First-principles data

- Hf3NTa3 (space group Fd-3m, #227): DFT (r2SCAN) (remark: metallic, and in good metals electrons carry most of the heat) B/G 2.73, speed of longitudinal sound waves 4.18 km s⁻¹, speed of sound (transverse waves) 2.07 km s⁻¹, vm 2.33 km s⁻¹, θD 267 K, glass limit of κ_lat 0.69 W m-1 K-1
- Ge4IrLa2Ru (space group Amm2, #38): DFT (r2SCAN) (remark: metallic, and in good metals electrons carry most of the heat) B/G 3.05, speed of longitudinal sound waves 4.29 km s⁻¹, speed of sound (transverse waves) 2.05 km s⁻¹, vm 2.30 km s⁻¹, θD 249 K, glass limit of κ_lat 0.62 W m-1 K-1
- S2Se2VW (space group P-6m2, #187): r2SCAN+rVV10 B/G 1.59, speed of longitudinal sound waves 3.80 km s⁻¹, speed of sound (transverse waves) 2.23 km s⁻¹, vm 2.47 km s⁻¹, θD 274 K, glass limit of κ_lat 0.64 W m-1 K-1
- Ga5MnRh4 (space group P4/mmm, #123): DFT (r2SCAN) (remark: metallic, and in good metals electrons carry most of the heat) B/G 2.54, speed of longitudinal sound waves 5.10 km s⁻¹, speed of sound (transverse waves) 2.59 km s⁻¹, vm 2.91 km s⁻¹, θD 362 K, glass limit of κ_lat 1.0 W m-1 K-1
- Sr3Al2VO9 (space group P-3m1): DFT (r2SCAN) (remark: metallic, and in good metals electrons carry most of the heat) B/G 1.63, speed of longitudinal sound waves 7.98 km s⁻¹, speed of sound (transverse waves) 4.64 km s⁻¹, vm 5.15 km s⁻¹, θD 690 K, glass limit of κ_lat 1.9 W m-1 K-1
- Sr2InSn4 (space group P21/m): DFT (r2SCAN) (remark: metallic, and in good metals electrons carry most of the heat) B/G 3.22, speed of longitudinal sound waves 2.94 km s⁻¹, speed of sound (transverse waves) 1.38 km s⁻¹, vm 1.55 km s⁻¹, θD 147 K, glass limit of κ_lat 0.32 W m-1 K-1
- AuCa2Ga4Ir3 (space group P-4m2, #115): DFT (r2SCAN) (remark: metallic, and in good metals electrons carry most of the heat) B/G 3.64, speed of longitudinal sound waves 4.07 km s⁻¹, speed of sound (transverse waves) 1.82 km s⁻¹, vm 2.06 km s⁻¹, θD 232 K, glass limit of κ_lat 0.62 W m-1 K-1
- Sc2TiNi3 (space group Immm): DFT (r2SCAN) (remark: metallic, and in good metals electrons carry most of the heat) B/G 2.84, speed of longitudinal sound waves 5.63 km s⁻¹, speed of sound (transverse waves) 2.75 km s⁻¹, vm 3.09 km s⁻¹, θD 372 K, glass limit of κ_lat 1.0 W m-1 K-1
- As4SiSr4 (space group P-43n, #218): r2SCAN+rVV10 B/G 1.58, speed of longitudinal sound waves 4.54 km s⁻¹, speed of sound (transverse waves) 2.66 km s⁻¹, vm 2.95 km s⁻¹, θD 287 K, glass limit of κ_lat 0.59 W m-1 K-1
- CoGaLa3 (space group C2/m, #12): DFT (r2SCAN) (remark: metallic, and in good metals electrons carry most of the heat) B/G 2.63, speed of longitudinal sound waves 2.99 km s⁻¹, speed of sound (transverse waves) 1.50 km s⁻¹, vm 1.69 km s⁻¹, θD 167 K, glass limit of κ_lat 0.37 W m-1 K-1
- In3Ti2 (space group P4/m, #83): DFT (r2SCAN) (remark: metallic, and in good metals electrons carry most of the heat) B/G 1.65, speed of longitudinal sound waves 4.64 km s⁻¹, speed of sound (transverse waves) 2.68 km s⁻¹, vm 2.98 km s⁻¹, θD 328 K, glass limit of κ_lat 0.76 W m-1 K-1
- Ir4La5Sn10 (space group P4/mbm, #127): DFT (r2SCAN) (remark: metallic, and in good metals electrons carry most of the heat) B/G 2.27, speed of longitudinal sound waves 4.01 km s⁻¹, speed of sound (transverse waves) 2.11 km s⁻¹, vm 2.36 km s⁻¹, θD 240 K, glass limit of κ_lat 0.54 W m-1 K-1
- AsF3O (space group P1, #1): r2SCAN+rVV10 B/G 1.83, speed of longitudinal sound waves 3.06 km s⁻¹, speed of sound (transverse waves) 1.72 km s⁻¹, vm 1.91 km s⁻¹, θD 244 K, glass limit of κ_lat 0.66 W m-1 K-1
- CrGaIr2 (space group I4/mmm, #139): DFT (r2SCAN) (remark: metallic, and in good metals electrons carry most of the heat) B/G 2.01, speed of longitudinal sound waves 5.25 km s⁻¹, speed of sound (transverse waves) 2.87 km s⁻¹, vm 3.20 km s⁻¹, θD 398 K, glass limit of κ_lat 1.1 W m-1 K-1
- Ni5GaSe2 (space group I4/mmm): r2SCAN+rVV10 (remark: metallic, and in good metals electrons carry most of the heat) B/G 1.53, speed of longitudinal sound waves 3.83 km s⁻¹, speed of sound (transverse waves) 2.26 km s⁻¹, vm 2.51 km s⁻¹, θD 306 K, glass limit of κ_lat 0.78 W m-1 K-1
- Rb3Hg4F12 (space group Im-3): DFT (r2SCAN) (remark: metallic, and in good metals electrons carry most of the heat) B/G 3.37, speed of longitudinal sound waves 3.66 km s⁻¹, speed of sound (transverse waves) 1.69 km s⁻¹, vm 1.90 km s⁻¹, θD 213 K, glass limit of κ_lat 0.55 W m-1 K-1
- GaMnSr2Te5 (space group Cmc21, #36): r2SCAN+rVV10 (remark: metallic, and in good metals electrons carry most of the heat) B/G 1.89, speed of longitudinal sound waves 2.96 km s⁻¹, speed of sound (transverse waves) 1.65 km s⁻¹, vm 1.84 km s⁻¹, θD 173 K, glass limit of κ_lat 0.35 W m-1 K-1
- Ru5Sc6Zn (space group Immm, #71): DFT (r2SCAN) (remark: metallic, and in good metals electrons carry most of the heat) B/G 2.31, speed of longitudinal sound waves 5.57 km s⁻¹, speed of sound (transverse waves) 2.92 km s⁻¹, vm 3.27 km s⁻¹, θD 382 K, glass limit of κ_lat 0.98 W m-1 K-1
- As2K2Ni (space group Cmcm, #63): r2SCAN+rVV10 B/G 1.76, speed of longitudinal sound waves 3.56 km s⁻¹, speed of sound (transverse waves) 2.02 km s⁻¹, vm 2.25 km s⁻¹, θD 227 K, glass limit of κ_lat 0.49 W m-1 K-1
- O3SnSr (space group R-3, #148): DFT (r2SCAN) B/G 2.49, speed of longitudinal sound waves 5.75 km s⁻¹, speed of sound (transverse waves) 2.94 km s⁻¹, vm 3.30 km s⁻¹, θD 401 K, glass limit of κ_lat 1.1 W m-1 K-1
- NiAs-type MgSe (space group P63/mmc): DFT (r2SCAN) B/G 1.76, speed of longitudinal sound waves 5.27 km s⁻¹, speed of sound (transverse waves) 3.00 km s⁻¹, vm 3.33 km s⁻¹, θD 362 K, glass limit of κ_lat 0.84 W m-1 K-1
- Ca3Cu4Ga2 (space group C2/m, #12): DFT (r2SCAN) (remark: metallic, and in good metals electrons carry most of the heat) B/G 2.12, speed of longitudinal sound waves 4.54 km s⁻¹, speed of sound (transverse waves) 2.44 km s⁻¹, vm 2.73 km s⁻¹, θD 301 K, glass limit of κ_lat 0.72 W m-1 K-1
- ClNSr2 (space group R-3m, #166): DFT (r2SCAN) B/G 1.62, speed of longitudinal sound waves 4.89 km s⁻¹, speed of sound (transverse waves) 2.85 km s⁻¹, vm 3.16 km s⁻¹, θD 331 K, glass limit of κ_lat 0.73 W m-1 K-1
- HfRu6Zr5 (space group Immm, #71): DFT (r2SCAN) (remark: metallic, and in good metals electrons carry most of the heat) B/G 2.12, speed of longitudinal sound waves 5.64 km s⁻¹, speed of sound (transverse waves) 3.03 km s⁻¹, vm 3.38 km s⁻¹, θD 390 K, glass limit of κ_lat 0.98 W m-1 K-1
- double perovskite CoFeLa2O6 (space group R-3, #148): r2SCAN+U B/G 2.17, speed of longitudinal sound waves 6.42 km s⁻¹, speed of sound (transverse waves) 3.43 km s⁻¹, vm 3.83 km s⁻¹, θD 504 K, glass limit of κ_lat 1.4 W m-1 K-1
- GaLa3Si3 (space group Imm2, #44): DFT (r2SCAN) (remark: metallic, and in good metals electrons carry most of the heat) B/G 1.52, speed of longitudinal sound waves 5.04 km s⁻¹, speed of sound (transverse waves) 2.98 km s⁻¹, vm 3.30 km s⁻¹, θD 338 K, glass limit of κ_lat 0.72 W m-1 K-1
- Fe2S3Ta (space group P21/m, #11): r2SCAN+rVV10 (remark: metallic, and in good metals electrons carry most of the heat) B/G 1.71, speed of longitudinal sound waves 3.45 km s⁻¹, speed of sound (transverse waves) 1.98 km s⁻¹, vm 2.20 km s⁻¹, θD 249 K, glass limit of κ_lat 0.60 W m-1 K-1
- SrMg6In4 (space group P-6m2): DFT (r2SCAN) (remark: metallic, and in good metals electrons carry most of the heat) B/G 2.00, speed of longitudinal sound waves 4.09 km s⁻¹, speed of sound (transverse waves) 2.24 km s⁻¹, vm 2.49 km s⁻¹, θD 253 K, glass limit of κ_lat 0.55 W m-1 K-1
- AlGaY (space group C2/m, #12): DFT (r2SCAN) (remark: metallic, and in good metals electrons carry most of the heat) B/G 1.40, speed of longitudinal sound waves 5.63 km s⁻¹, speed of sound (transverse waves) 3.41 km s⁻¹, vm 3.76 km s⁻¹, θD 409 K, glass limit of κ_lat 0.92 W m-1 K-1
- As2CaO6 (space group P63/mcm, #193): DFT (r2SCAN) B/G 2.06, speed of longitudinal sound waves 6.93 km s⁻¹, speed of sound (transverse waves) 3.76 km s⁻¹, vm 4.20 km s⁻¹, θD 553 K, glass limit of κ_lat 1.6 W m-1 K-1
- Ba2In3MgZn4 (space group P-4m2, #115): DFT (r2SCAN) (remark: metallic, and in good metals electrons carry most of the heat) B/G 2.01, speed of longitudinal sound waves 3.51 km s⁻¹, speed of sound (transverse waves) 1.92 km s⁻¹, vm 2.14 km s⁻¹, θD 216 K, glass limit of κ_lat 0.47 W m-1 K-1
- Gd5Ir2 (space group C2/c, #15): DFT (r2SCAN) (remark: metallic, and in good metals electrons carry most of the heat) B/G 2.72, speed of longitudinal sound waves 3.05 km s⁻¹, speed of sound (transverse waves) 1.52 km s⁻¹, vm 1.70 km s⁻¹, θD 169 K, glass limit of κ_lat 0.38 W m-1 K-1